Computed values

We ran HSE06 on trigonal In3P2As [P-3m1] (+0.5% uniaxial strain along [0001]) and found that its density of states within about 0.2 eV of the Fermi level is 0.363 states/eV per atom. We ran HSE06 on tetragonal trititanium aluminide (Ti3Al) [I4/mmm] (on the lattice of Ti3In) and found that its density of states within about 0.2 eV of the Fermi level is 0.634 states/eV per atom and its mean Fermi velocity is 3.384 10⁵ m/s. When cubic PtCu3 [Pm-3m] (+1.2% biaxial strain in the (001) plane) is calculated with r2SCAN-L, the density of states within about 0.2 eV of the Fermi level is 0.455 states/eV per atom, the energy relative to the unstrained cell is 1.991 meV/atom and the mean in-plane stress, positive in tension is 1.588 GPa. When tetragonal Ir5LiAl4 [P4/mmm] (on the lattice of Ir5ZnAl4) is calculated with LAK, the density of states within about 0.2 eV of the Fermi level is 0.242 states/eV per atom. We ran rVV10 on hexagonal GaTe [P63/mmc] (+1.8% shear strain between [11-20] and [1-100]) and found that its density of states within about 0.2 eV of the Fermi level is 0.026 states/eV per atom, its energy relative to the unstrained cell is 0.739 meV/atom and its shear stress is 0.422 GPa. When hexagonal NbRu3Co2 [P-6m2] is calculated with PBEsol+SOC, the density of states within about 0.2 eV of the Fermi level is 1.213 states/eV per atom, the largest spin moment on one atom is 1.123 μB and the largest orbital moment on one atom, in size is 0.065 μB. We ran MS-PBEl on cubic Hf3ZrC4 [Pm-3m] and found that its density of states within about 0.2 eV of the Fermi level is 0.118 states/eV per atom. When orthorhombic HfTiNb6 [Cmmm] is calculated with HSE06, the density of states within about 0.2 eV of the Fermi level is 1.256 states/eV per atom. We ran HSE06 on tetragonal ZrCu2Ga2 [I4/mmm] and found that its density of states within about 0.2 eV of the Fermi level is 0.328 states/eV per atom. We ran N12 on Ti3AlC [Pm-3m] and found that its density of states within about 0.2 eV of the Fermi level is 0.576 states/eV per atom. We ran GGA-PBEsol on hexagonal BaCuGa [P-6m2] (on the lattice of BaPdGa) and found that its density of states within about 0.2 eV of the Fermi level is 0.902 states/eV per atom, its mean Fermi velocity is 3.729 10⁵ m/s, its Drude plasma energy (along c) is 4.268 eV, its resistivity times mean free path, ρλ (mean over directions) is 14.10 10⁻¹⁶ Ω m², its resistivity times mean free path, ρλ (in the basal plane) is 16.61 10⁻¹⁶ Ω m² and its resistivity times mean free path, ρλ (along c) is 10.82 10⁻¹⁶ Ω m². We ran r²SCAN on monoclinic GaAl3N3As [Cm] and found that its density of states within about 0.2 eV of the Fermi level is 0.071 states/eV per atom. We ran HISS on rhombohedral MnFe2Pt [R-3m] (on the lattice of MnFe2Ni) and found that its density of states within about 0.2 eV of the Fermi level is 0.331 states/eV per atom, its spin polarisation near the Fermi level is -30.51 % and its largest spin moment on one atom is 4.124 μB. When YNi3Au2 [P6/mmm] is calculated with BEEF-vdW, the density of states within about 0.2 eV of the Fermi level is 0.888 states/eV per atom. We ran HSEsol on trigonal In3NPAs [P3m1] (at 1 GPa) and found that its density of states within about 0.2 eV of the Fermi level is 0.080 states/eV per atom. When In2SbAlAs4 [R3m] is calculated with TASK, the density of states within about 0.2 eV of the Fermi level is 0.099 states/eV per atom.